Computed values

1T-HfS2-monolayer-supported Fe3 cluster, lowest-energy 2D structure, lying flat | r2SCAN+rVV10 | r_min(Fe-Fe) within the cluster: 2.38 Å | d_min(S_surf): 2.19 Å | Bader net charge on the supported cluster (positive = electron-deficient): 1.28 e | net Hirshfeld spin moment of the cluster: 7.2 μ_B | cluster–support adhesion energy, E_adh (gas-phase cluster fixed in the adsorbed geometry as reference, positive for binding): 6.38 eV
reactant complex of the gas-phase abstraction Pt(MeCp)(CH3)3 + O → Pt(MeCp)(CH2)(CH3)2 + OH, in the S = 1 spin state | PBE0-D3(BJ)//ωB97X-D3(BJ) (remark: not checked against measurements) | ΔH_298 with respect to the isolated reactants: -61.1 kJ/mol
amorphous InZnO_x (In/Zn = 2/1), In atom (bonded to 6 O at 2.09 to 2.36 Å), quenched, defect-free, sample ID 8 | DFT (r2SCAN) (remark: such values missed their lab check, which had only other elements; a learned potential made the glass) | ¹¹⁵In quadrupolar coupling constant C_Q: -125 MHz | EFG asymmetry parameter η: 0.48
hydrolytic cleavage of the germanium–silicon bond of the SiGe model compound Ge(SiH3)(OH)2-SiH3 by H2O in an aqueous medium, +2 explicit H2O, pure H2O, direct, no adduct | LC-ωPBE-D3(BJ)/SMD//B3LYP-D4 (remark: this method missed its lab check; ωB97M-V's barriers for Ge and SiGe are far above those from measured etch rates) | ΔG‡(25 °C, largest rise from reactants or any earlier minimum): 176.6 kJ/mol | log₁₀(k_TST/s⁻¹) per bond (pure H₂O, 25 °C): -18.1
bare Ta(110) surface, ordered monolayer of the thiol C11H22S (R-SH → RS* + ½ H2, R = undec-10-enyl), 3.72 molecules per square nanometre, with 2 in the computational cell | r2SCAN+rVV10 on rev-vdW-DF2 geometries (remark: this kind of calculation missed its lab check; such changes were mostly too negative) | coating-induced work function change: -2.03 eV
adsorbed AlCl2 on θ-CuAl2(101) with mixed Al/Cu termination | rev-vdW-DF2 | q_Bader(ads): -0.03 e | ΔΦ_ads at an area of 1.41 nm² per adsorbate: 0.36 eV | maximum harmonic vibrational wavenumber of the adsorbate: 510 cm⁻¹
2H-molybdenum diselenide, Li_{i}, dopant-favourable growth limit, μ_Li − μ_Li(elemental) = -1.62 eV | r2SCAN+rVV10 with HSE06 band edges + a hydrogenic model with r2SCAN's band mass (remark: a lower state may be missing; not checked against measurements) | E_form at the VBM (q = 0): 1.36 eV
amorphous In-Ga-Zn oxide (In:Ga:Zn = 1:4:1), O atom (bonded to 2 Ga and 1 Zn; 2.66 Å from the defect) at an O vacancy (charge 0; the missing O was bonded to 2 Ga and 1 Zn; nearest metals Ga at 1.6 Å, Zn at 1.7 Å, Ga at 2.2 Å, Ga at 2.6 Å and In at 3.3 Å) | DFT (r2SCAN) (remark: not checked against measurements; a learned potential made the glass; with the core hole its sign may differ) | initial-state O 1s core-level binding energy shift relative to the O average in the defect-free film: -0.21 eV | initial-state O 1s core-level binding energy shift relative to the same atom in the defect-free structure: 0.04 eV
a-In-Ga-Zn-O (In:Ga:Zn = 2:1:1) containing an H_i defect, 171-atom cell, configuration 3, Fermi energy at the conduction band edge, ½H2 reference | hybrid DFT (HSE06) (remark: a learned potential made the glass; not checked against measurements) | energy of formation at the most favourable site as a hydroxyl group with two neighbouring trapped electrons (charge -1): 0.35 eV
rhombohedral indium gallium zinc oxide in R3m, no. 160, Fe_{In}, ordered cell, 1 × 10²⁰ defects per cm³, each with charge +2 and 3 unpaired electrons, no phonon scattering by free carriers | r2SCAN + T-matrix and Boltzmann transport (remark: this method missed its lab check on dopants that give free carriers; the defect's scattering is probably a little low; leaves out scattering by the defect's spin or reorientation; the change in the bonds probably reaches beyond the atoms calculated; the real, disordered material conducts heat much less well) | mean phonon-defect scattering rate τ⁻¹ at 1.5 THz from the force-constant perturbation VK alone: 3.4 ns⁻¹
bare (111) slab of bixbyite-phase In2O3, surface O atom (bonded to 3 In, and to C of the adsorbate; 0.1 Å above the adsorbate-free surface's top heavy atom) beside intact adsorbed acetic acid, areal coverage of 0.56 per square nanometer | HSE06 ΔSCF on r2SCAN+rVV10 geometries (remark: at best metastable, as a reacted form is lower) | BE(O 1s) relative to E_vac of the surface prior to adsorption (single-line experimental calibration): 535.45 eV | O 1s BE shift from the substrate signal: 0.55 eV
amorphous In-Ga-Zn-O (In:Ga:Zn = 3:1:2), O atom (bonded to 2 In and 1 Zn; to 3 In and 1 Zn without the defect; 2.73 Å from the defect) at an O vacancy with one H 4.4 Å away (charge -1; as H on metal; the missing O was bonded to 3 In; the metals nearest to the vacant site are In at 1.5 Å, In at 2.2 Å, Ga at 2.5 Å, In at 2.7 Å and In at 3.5 Å) | HSE06 on r2SCAN geometries (remark: such values missed their lab check; a learned potential made the glass; it may ionize in a larger cell; metals trap two of the electrons, and in HSE06 such forms are almost never as stable as charge +1; includes a lasting rearrangement of the glass) | ¹⁷O quadrupolar coupling constant C_Q: 1.59 MHz
magnesium oxide, Os_{Mg}, defect charge +2, spin quantum number 1, local symmetry approx. D4h | DD-PBE0 on HSE06 geometries | N↑ − N↓ summed over all Mg atoms: 0.01 electrons | N↑ − N↓ summed over all O atoms: 0.47 electrons | N↑ − N↓ summed over all Os atoms: 1.51 electrons
cubic boron nitride in F-43m, no. 216, vanadium-on-B substitution | DFT (r2SCAN) | QTAIM charge of the V atom with the defect in the +2 charge state: 1.99 e | QTAIM charge of the V atom with the defect in the +1 charge state: 1.83 e | QTAIM charge of the V atom with the defect in the 0 charge state: 1.59 e | QTAIM charge of the V atom with the defect in the -1 charge state: 1.39 e
the reaction AlH(CH3)2Cl* + NiCl* → AlH(CH3)Cl* + Ni(CH3)Cl* on Al-terminated Ni2Al3(10-11) | rev-vdW-DF2 (remark: this method missed its lab check) | activation energy Ea (reference: reactants adsorbed separately): 0.79 eV
4H-silicon carbide in P63mc, no. 186, Si_{C}–O_{i} center, k configuration on the C sublattice, M(q = +1) = 1 μ_B, M(q = 0) = 0 μ_B | HISS (remark: one charge is never the lowest (negative U); this method missed its lab check) | (+/0) charge transition level above the VBM: 1.34 eV | (+/0) charge transition level below the CBM: 2.34 eV
tetragonal TiAlN2 in I41/amd, no. 141, P_{i}, ground-state site, P displaces host N from its site, NN shell 3 Al/3 Ti/2 N, ejected N off the lattice, P from gaseous P2 | DFT (r2SCAN) (remark: not checked against measurements; the small cell strains the interstitial, raising its energy) | E_sol (no ZPE): 6.69 eV | ZPE-corrected solution energy: 6.76 eV
gas-phase dissociative electron attachment e⁻ + TePhCl → TeCl + Ph⁻ | B2GP-PLYP-D3(BJ)//ωB97X-D3(BJ) (remark: not checked against measurements) | thermodynamic threshold (T = 0 K): 1.72 eV
SnF4 (001), ligand transfer F* + SiCl3(CH3) → Cl* + SiFCl2(CH3), which hands Cl to a top Sn atom (originally bonded to 6 F), cell area 1.65 nm² | r2SCAN+rVV10 (remark: this method missed its lab check on barriers) | activation barrier relative to the adsorbed state: 0.89 eV | relative energy of the transition state, with the separated reactants as zero: 0.47 eV | reverse barrier from the adsorbed products: 1.74 eV | effective barrier including desorption, defined as the largest rise from any state to a later state: 0.89 eV
F-covered AlN(0001), θ = 0.75 per top Al atom, recoil ejection of AlF from the surface, collective outward surface-normal recoil of 13.7 eV on AlF with its co-shared ligands, 3 Al-N and 1 F-Al substrate bonds, Al 1.81 Å below the highest atom, 1.00 nm² cell, 0 K, one trajectory, ejecta = kicked atoms and ligands that came along, less those that separated | r2SCAN molecular dynamics | kinetic energy of the leaving fragment in the normal direction, t = 7.24 fs: 11.99 eV | kinetic energy of the leaving fragment in the normal direction, t = 15.16 fs: 8.65 eV | kinetic energy of the leaving fragment in the normal direction, t = 24.25 fs: 5.44 eV | kinetic energy of the leaving fragment in the normal direction, t = 36.52 fs: 2.63 eV | kinetic energy of the leaving fragment in the normal direction, t = 54.69 fs: 1.23 eV | kinetic energy of the leaving fragment in the normal direction, t = 77.36 fs: 0.96 eV
α-quartz SiO2(10-10) (vicinal silanol density 7.6 nm⁻²), Cl atom (bonded to B; accepting an H bond from O; one of 3 alike) of intact adsorbed BCl3, areal coverage of 0.76 per square nanometer | PBEsol ΔSCF on r2SCAN+rVV10 geometries (remark: its lab check passed, but had no case like this) | BE(Cl 2p3/2) relative to E_vac of the surface prior to adsorption (single-line experimental calibration): 205.00 eV
β-Si3N4(0001) (NH2: 6.0/nm², NH: 6.0/nm²), reaction N-H* + InEt3 → N-InEt2* + C2H6 (first ligand exchange), simulation cell of area 1.50 nm² | r2SCAN+rVV10 (remark: not checked against measurements) | binding energy of the reactant to the surface (negative if bound): -1.26 eV | final-state energy with the by-product desorbed, referenced to the isolated reactants: -0.97 eV | E(separated products) − E(separated reactants) at the best site found: -1.47 eV | ΔE_rxn from separated reactants to products still adsorbed on the surface: -1.28 eV | desorption energy of the gas-phase product: 0.31 eV
Cu-for-Si substitution at the (103)[010] symmetric tilt grain boundary in WSi2 with the C11b structure, solute coverage of one atom per 1.00 nm² | RPBE (remark: not checked against measurements) | solute binding energy at the most stable site relative to a substitutional site in bulk WSi2, negative if bound: -0.72 eV
orthorhombic nickel monosilicide in Pnma, no. 62, Rh diffusion via vacancies, substitutional on the Ni site, paired with a Ni vacancy, b < a < c setting | RPBE on r2SCAN geometries (remark: not checked against measurements; activation energies built on it missed their lab check) | energy barrier for migration parallel to [010]: 2.33 eV | upper limit on the migration energy for diffusion in all three dimensions: 2.54 eV | E_saddle,max (solute hops) − E_min (solute–vacancy pair): 2.32 eV
sinoite (disilicon dinitride oxide), Mo diffusing interstitially, path: the lowest for long-range travel along one line, charge +2 | DFT (r2SCAN) (remark: a rival form or path lies close; the supercell may bias an open shell's anisotropy; a doubtful electronic state; not checked against measurements) | migration barrier at a hydrostatic volumetric strain of -1.5%: 0.467 eV | migration barrier at a hydrostatic volumetric strain of +1.5%: 0.480 eV | activation energy for migration under -2% biaxial strain in the (001) plane: 0.483 eV | activation energy for migration under +2% biaxial strain in the (001) plane: 0.443 eV | Em under [100] uniaxial stress at -1% strain: 0.488 eV | Em under [100] uniaxial stress at +1% strain: 0.459 eV
Ge-doped layered hexagonal ZnO with charge-compensating cation vacancies (Ge on 4.17%, vacancies on 4.17% of cation sites), layers held flat, stress-free, Zn44Ge2O48 SQS supercell, one configuration | DFT (r2SCAN) (remark: the same calculation in HSE06 missed its lab check) | calculated energy band gap (counting any defect levels): 1.31 eV
the reaction Mo(CH2CHCH2)Cp(CO)2* + O* → Mo(CH2CHCH)Cp(CO)2* + OH* on Mo(110) precovered with 9.1 O per nm², 1.75 nm² cell | harmonic transition-state theory on RPBE//rev-vdW-DF2 (remark: the layer rearranges into a higher form than its reference, and a lower one may exist; may be too fast, as any rise to the separated fragments isn't counted) | 200 °C forward rate constant per site at unit coverages, log10(k/s⁻¹): -6.1 | 300 °C forward rate constant per site at unit coverages, log10(k/s⁻¹): -2.8 | 400 °C forward rate constant per site at unit coverages, log10(k/s⁻¹): -0.5
Σ3 (112)[1-10] STGB in NiAl (CsCl structure), uniaxially strained along the GB normal at 0 K with no lateral relaxation, 44-site bicrystal, minimum width 4.0 Å, GB spacing 13 Å | DFT (r2SCAN) (remark: not checked against measurements) | relative ideal tensile strength change compared with the pristine crystal tensioned along the same axis in its primitive cell: -14.6 %
bare Cu(100) surface, ordered monolayer of the carboxylic acid C7HF5O2 (R-COOH → RCOO* + ½ H2, R = pentafluorophenyl) | rev-vdW-DF2 (remark: not checked against measurements; a small difference, which magnifies errors) | grafting energy per additional molecule between grafting densities of 2.63 and 3.16 nm⁻² (negative = favourable): -1.5 eV | grafting energy per additional molecule between grafting densities of 3.16 and 3.94 nm⁻² (negative = favourable): -1.5 eV
monoclinic hafnium oxide, Ca_{Hf}–N_{O} center, charge +2, spin 1/2, on the O site with 3 Hf at a mean 2.08 Å, about C1 symmetry, nucleus: Ca with 6 O at 2.11 to 2.32 Å and 1 N at 2.49 Å, part of the defect, 2.49 Å from the atom with the most spin | r2SCAN on HSE06 geometries | eQV_zz/h for ⁴³Ca: -6.57 MHz | spin-up minus spin-down electron count in the atom's Voronoi cell: 0.001 electrons
single Au adatom on a free-standing WSe2 (2H) monolayer at 2% biaxial compression | dielectric-dependent range-separated hybrid r2SCAN (remark: such values missed their lab check) | (+/0) charge transition level above the VBM: 0.32 eV | (+/0) charge transition level below the CBM: 2.35 eV | CTL (+1/0) w.r.t. vacuum: -5.38 eV | (0/-) charge transition level above the VBM: 1.86 eV | (0/-) charge transition level below the CBM: 0.81 eV | CTL (0/-1) w.r.t. vacuum: -3.84 eV
reaction Al(CH3CH(CH2)CH3)3* → Al(CH3CH(CH2)CH3)2* + CH3CH(CH2)CH3* on Al/Sc-terminated Al3Sc(111) precovered with 2.5 (Cp) per nm², A = 2.03 nm² | optB88-vdW//rev-vdW-DF2 (remark: the same calculation in rev-vdW-DF2 missed its lab check on clean surfaces' barriers; the surface itself rearranges; any barrier to entering the layer is left out) | energy of the activated complex relative to the reactant in the gas phase: -0.50 eV